Calculated properties

ordered Al0.5In0.25Ga0.25 (P4/mmm) was studied in DFT (PBEsol), where its atomic volume equals 18.9 A^3/atom.

silver vanadium telluride (Ag3VTe4) (P-43m) was studied in r2SCAN meta-GGA (remark: without LO-TO splitting), where its highest-frequency Γ mode without LO–TO splitting equals 259 cm⁻¹.

Within DFT (PBEsol), copper silicide (Cu2Si) (R-3m) is found to have an electronic DOS in a window of about ±0.2 eV centered on the Fermi energy of 0.260 states/eV per atom, a VRH shear modulus G of 29.32 GPa, a Hill-averaged Young's modulus of 82.31 GPa, an elastic modulus C11 of 209.1 GPa, an elastic modulus C12 of 142.2 GPa and an elastic modulus C13 of 82.64 GPa.

iron molybdenum germanide (FeMo5Ge2) (P-4m2) was studied in PET-OMat-S (machine-learned potential), where its isotropic aggregate VS equals 3.089 km/s and its Debye temperature ΘD from the average sound velocity equals 420.8 K.

Within HSE06 hybrid DFT, CsHO (Cmc21) (+3% equibiaxial strain in (001)) is found to have a calculated direct band gap of 5.088 eV, a strain energy of 1.673 meV atom⁻¹ and a mean in-plane stress σ∥ (positive = tensile) of 0.480 GPa.

Within DFT-LDA, SiTe (Fm-3m) is found to have an atomic volume of 22.9 A^3/atom.

Within PET-MAD-S 1.6 (machine-learned potential), ordered Cd0.5Zn0.5Se0.5Te0.5 (P3m1) (-4.5% equibiaxial strain in (0001)) is found to have a strain energy of 32.91 meV atom⁻¹ and a mean in-plane stress σ∥ (positive = tensile) of -4.309 GPa.

Within vdW-DF2, strontium tin selenide (SrSn4Se5) (Immm) is found to have an atomic volume of 31.6 A^3/atom.

Within r2SCAN meta-GGA, potassium indium selenide (KInSe2) (P-3m1) (lattice parameters set to KScSe2 values) is found to have a static εr of 12.6.

magnesium palladium arsenide (Mg2Pd3As) (R-3m) was studied in DFT (PBEsol), where its atomic volume equals 16.4 A^3/atom.

ilmenite-type O3SnZn (R-3) (+3.6% strain applied along the [0001] axis) was studied in rigid-ion Morse (force field), where its atomic volume equals 11.5 A^3/atom.

ordered Mg0.25Cd0.25Zn0.5Te0.25S0.75 (Cm) was studied in r2SCAN meta-GGA, where its static εr equals 8.9.